Simulation summary

1. isolated neutral Nb–Re diatomic system, lowest-energy electronic solution found, vs. two non-interacting atoms: scalar-relativistic MP2 (remark: not checked against measurements; less sure, as one determinant describes the pair poorly) interaction potential at an internuclear distance of 0.9 Å 364.7 eV, interaction potential at an internuclear distance of 1 Å 215.3 eV
2. amorphous InGaZnO4 of low density (4.75 g/cm³), In atom (neighbours O at 2.08, 2.10, 2.11 and 2.38 Å; nearest metal Ga at 3.04 Å; 1.92 Å from the defect) at an O vacancy (charge +1; the missing O was bonded to 1 In and 1 Ga; nearest metals Ga at 1.9 Å, In at 1.9 Å, In at 3.2 Å, Zn at 3.5 Å and Zn at 3.9 Å): LAK on r2SCAN geometries (remark: not checked against measurements; a learned potential made the glass; the isotropic part lacks core polarization; this form is never the stable one in HSE06) isotropic hyperfine constant A_iso of ¹¹⁵In 1442 MHz, ¹¹⁵In hyperfine interaction along the principal axis of weakest coupling 1366 MHz, ¹¹⁵In HFCC (intermediate-magnitude principal component) 1370 MHz, principal value of A(¹¹⁵In) with the largest magnitude 1590 MHz
3. gaseous TiOBr2⁺, doublet, cation of: dibromooxotitanium: ωB97X-D3(BJ) harmonic frequency ω_1 (of 6 modes, lowest first) 134 1/cm, harmonic frequency ω_2 (of 6 modes, lowest first) 144 1/cm, harmonic frequency ω_3 (of 6 modes, lowest first) 175 1/cm, harmonic frequency ω_4 (of 6 modes, lowest first) 276 1/cm, harmonic frequency ω_5 (of 6 modes, lowest first) 358 1/cm, harmonic frequency ω_6 (of 6 modes, lowest first) 1189 1/cm
4. dication [Mn(C₃H₄N₂)(H₂O)₅]²⁺ in water, octahedral, sextet, ligand bound by 1 ring N, protonated at ring N; ligand, in any protonation state: pyrazole: ωB97M-V/SMD//B3LYP-D4 with no outer waters Wiberg bond order of the Mn–N(ring) bond 0.21, smallest WBI between Mn and a coordinated water molecule 0.14, WBI_max(Mn–OH₂) 0.15
5. a Si dangling bond (backed by three Si) near the interface of HfO2/SiO2 on Si(001), 0.6 Å into the Si from interface 4, the lower (001) face of Si against SiO2, total charge 0, reaction: Si-F + H2O → Si-OH + HF: HISS (remark: one path at one site in one model; not checked against measurements) Ea,fwd 1.43 eV, Ea,rev 1.09 eV, reaction energy (negative = exothermic) 0.34 eV
6. reaction Ir(EtCp)(cod)* → Ir(cyclo[CCH2CH2CHCHCH2CH2CH])(EtCp)* + H* on Ir(111) precovered with 7.4 O per nm², 1.61 nm² cell, cod: 1,5-cyclooctadiene: rev-vdW-DF2 (remark: this method missed its lab check on clean surfaces' barriers; includes a transfer of charge that depends on the cell, and is probably overstated) energy barrier for the surface reaction from the adsorbed initial state 1.13 eV
7. a Ge dangling bond (backed by two Si and one Ge) near the interface of SiO2 on relaxed Si0.25Ge0.75(001), 1.4 Å into the Si0.25Ge0.75 from interface 1, total charge 0, reaction: Ge• + HF → Ge-F + H: r2SCAN + transition-state theory with a kT/h prefactor (remark: one path at one site in one model; the released atom ends up bonded, not free; not checked against measurements) log₁₀ of the forward reaction rate (s⁻¹) including zero-point energy at 125 °C -5.2, log₁₀ of the forward reaction rate (s⁻¹) including zero-point energy at 400 °C 2.4, zero-point-corrected log10 of the reverse reaction rate in s⁻¹ at 125 °C -2.5, zero-point-corrected log10 of the reverse reaction rate in s⁻¹ at 400 °C 4.0
8. cyclo[C(CH₃)(SiCl₂)CHCHCHCH] ring adsorbed on Si-terminated PtSi(011) (b < a < c setting): rev-vdW-DF2 net QTAIM charge on the adsorbate -0.87 e, adsorption-induced work function change at a coverage of one adsorbate per 1.58 nm² -0.24 eV, maximum harmonic vibrational wavenumber of the adsorbate 3097 1/cm
9. hydrolytic Ge–Ge scission of GeH(GeH₃)(SiH₃)-GeH₃, a cluster model for SiGe, in water, direct mechanism in pure water, no adduct, 3 extra explicit H2O: ωB97M-V/C-PCM//B3LYP-D4 (remark: this method missed its lab check; the change with temperature is unreliable; a lower path may exist; ωB97M-V's barriers for Ge and SiGe are far above those from measured etch rates) lg(k/s⁻¹) per bond from Eyring theory in pure H2O at 80 °C -17.1, lg(k/s⁻¹) per bond from Eyring theory in pure H2O at 160 °C -12.7
10. first intermediate in the aqueous oxidation of the Si-Si bond of SiH(SiH3)F-SiH3 (a cluster model of silicon) by HO2⁻, 3 further explicit waters, etchant at 1 mol/L, multistep oxidation; at this point: adduct: B3LYP-D4/C-PCM interatomic distance r(Si-Si) for the bond to the departing group 2.354 Å, new Si–O bond length 2.086 Å, angle between the newly formed bond and the leaving-group bond 88 deg
11. gas-phase dissociation ZrCp2Cl2 → ZrCpCl2 + Cp: r2SCAN-D4//ωB97X-D3(BJ) (remark: not checked against measurements) dissociation energy at 0 K 3.54 eV
12. lutetium-doped wurtzite AlN (8.33% of cation sites), (0001) epitaxial film, -1% biaxial strain, alloy modeled by one Al₄₄Lu₄N₄₈ SQS: r2SCAN+rVV10 (remark: not checked against measurements) low-frequency dielectric constant for E ⊥ c, clamped cell 8.04, static dielectric constant parallel to c at constant strain, ε∥^S 9.66